1. Al6Te2SSe3, Sb_Se defect (site 2 of 2) in a sheet, 1 out of 9: HSEsol electron affinity 4.8 eV
2. (001) rutile VO2 surface, t_film = 7.1 Å: PBE+U (remark: doubtful) electron affinity 5.0 eV
3. (010) CdZn4S4Te surface in R3m, t_film = 6.0 Å: PBE mean distance to the nearest neighbour 2.356 Å, distance between the film's outermost nuclei 4.878 Å, shortest distance between two atoms 2.270 Å
4. (11-20) Cs2O surface in R-3m, t_film = 6.4 Å: PBE mean distance to the nearest neighbour 2.663 Å, distance between the film's outermost nuclei 4.490 Å, shortest distance between two atoms 2.572 Å
5. Ga4PAs2Sb in Pm: PBEsol energy of formation -0.2 eV per atom
6. TiSi2TaC4 in P3m1, P_Si defect (site 1 of 2), 25% P-doped: PBEsol density of states within about 0.4 eV of the Fermi level 0.358 states/eV per atom
7. IrPtNi2Si4 in Pm: PBE density of states within about 0.4 eV of the Fermi level 0.263 states/eV per atom
8. Al4Te2SeS in P3m1, Ge substituting for Al (site 2 of 4), 1 in 16: PBEsol+D3 (remark: doubtful) net spin moment of the cell 0.333 μB, largest spin moment on one atom 0.076 μB
9. (110) CsCl-type AlRu surface, t_film = 8.5 Å: PBEsol work function 4.8 eV
10. ordered Cs1.5Rb0.5Se3 in Cm: PBEsol mean electron mass 0.47 electron masses
11. CsRbPdBr3Cl3 in C2: LDA (remark: doubtful: it includes the strain energy of another functional's geometry) energy of formation -1.4 eV per atom
12. CoNiCu in P3m1, (11-20) surface, 4.9 Å film: r²SCAN (remark: doubtful: it includes the strain energy of another functional's geometry) surface energy 2.2 J/m²
13. (0001) β-Si3N4 surface, t_film = 4.4 Å: PBE electron affinity 4.6 eV [lab value: Si3N4 (amorphous): electron affinity 2.1 eV]
14. NbMoCN in P3m1, O_N defect (next to 6 Mo), 1 out of 8: PBE density of states within about 0.4 eV of the Fermi level 0.410 states/eV per atom
15. Li2BiAsO6 in R3: SCAN volume 11 Å³ per atom
16. SnGeO4 in P-421m, Ta substituting for Sn, 1 in 4: PBEsol (remark: doubtful) substitution energy -2.7 eV
17. CdSbS2Br in C2/m: HSE06@PBE computed widest gap near the Fermi level 2.320 eV, computed gap between filled and empty levels 2.320 eV
18. (110) anatase-type ZrO2 surface, t_film = 5.7 Å: PW91 electron affinity 2.9 eV [lab value: ZrO2 (phase not stated): electron affinity 2.4 eV]
19. (010) AuSe surface in C2/m, t_film = 3.7 Å: PBE (remark: doubtful: it includes the strain energy of another functional's geometry) surface energy 0.5 J/m²
20. Nb2CN in P3m1: PBEsol density of states within about 0.2 eV of the Fermi level 0.687 states/eV per atom
21. CsLiTeO4 in I-4, (100) surface, 12.1 Å film: HSE06@PBE computed smallest direct gap 4.531 eV
22. W3S4Se2 in Cm, ultrathin sheet, 1-layer-thick film: HSE06 computed smallest direct gap 2.375 eV
23. Ga2AlAsSb2 in P3m1: LDA (remark: doubtful: it includes the strain energy of another functional's geometry) energy of formation -0.2 eV per atom
24. Cd2AsPSe6 in R3, sheet, 4 layers: LDA (remark: doubtful) ionization potential 6.1 eV
25. Ni in Fm-3m, (001) surface, 6.9 Å film: PBEsol mean distance to the nearest neighbour 2.407 Å, distance between the film's outermost nuclei 5.100 Å, shortest distance between two atoms 2.407 Å
26. orthorhombic Ag2SO4 in Fddd, (010) surface, 5.7 Å film: MACE-MPA-0 (machine-learned potential) surface energy 0.2 J/m²
27. CdIn2O4 in I41/amd, F substituting for O, 1 in 16: PBEsol lattice constant a 6.547 Å, lattice constant c 9.273 Å, mean distance from the doped site to its 4 nearest neighbours 2.370 Å, change in volume per atom 1.826 %
28. TiTa2NbC4 in R3m: PBE elastic constant C33 532.4 GPa, elastic constant C44 231.5 GPa
29. beta-GaS, ultrathin sheet, 2-layer: revPBE+D3(BJ) mean electron mass 0.51 electron masses
30. ordered AlSe0.75S0.25 in P3m1, neutral v_S defect, 32 atoms per supercell: HSE06+D3(BJ) computed widest gap near the Fermi level 1.170 eV, computed gap between filled and empty levels 1.170 eV
31. Co3NiSiGe in Pm: SevenNet-0 (machine-learned potential) energy of formation -0.4 eV per atom
32. MgHg3ZnTe5 in Imm2, (100) surface, 9.1 Å film: HSE06 electron affinity 3.8 eV